Computed values

DFT-HSE06 run on tetragonal strontium titanium oxide (space group No. 140), rhenium at the titanium position (ReTi), charge 0, spin 3/2, about C4h symmetry, nucleus: Ti with 6 O at 1.93 to 1.96 Å, 3.92 Å from the atom with the most spin, mean of 6 alike (remark: not checked against measurements; some of the distortion may be the host's own) finished: ⁴⁷Ti quadrupolar coupling constant = -4.72 MHz, asymmetry parameter of the electric-field-gradient (EFG) tensor = 0.23
DD-PBE0 on HSE06 geometries run on rutile (titania), hydrogen–gallium defect pair (H(i)–Ga(Ti)), charge -1, spin 1/2, about C1 symmetry, nucleus: Ti with 6 O at 1.86 to 2.05 Å, 2.88 Å from the atom with the most spin (remark: not checked against measurements) finished: ⁴⁷Ti quadrupolar coupling constant = 21.3 MHz
PBEsol on HSE06 geometries run on o-hafnium dioxide (space group No. 29), oxygen–titanium defect pair (O(i)–Ti(Hf)), charge +1, spin 1/2, about C1 symmetry, nucleus: Ti with 8 O at 1.91 to 2.70 Å, part of the defect, 2.16 Å from the atom with the most spin (remark: not checked against measurements; this charge is never the stable one; the electron may be partly the host's own; the sign means little, as η is near 1) finished: ⁴⁷Ti quadrupolar coupling constant = -34.1 MHz
PBEsol on HSE06 geometries run on aluminium nitride, titanium–oxygen defect pair (TiAl–ON), charge -1, spin 3/2, about C1 symmetry, nucleus: Ti with 3 N at 2.06 to 2.21 Å and 1 O at 2.16 Å, part of the defect and with the most spin (remark: not checked against measurements) finished: ⁴⁷Ti quadrupolar coupling constant = -25.3 MHz
DFT-HSE06 run on β-trisilicon tetranitride, titanium–magnesium defect pair (TiSi–MgSi), charge -1, spin 1/2, about C1 symmetry, nucleus: Ti with 4 N at 1.77 to 1.91 Å, part of the defect, 4.59 Å from the atom with the most spin (remark: not checked against measurements) finished: ⁴⁷Ti quadrupolar coupling constant = -29.1 MHz, asymmetry parameter of the electric-field-gradient (EFG) tensor = 0.37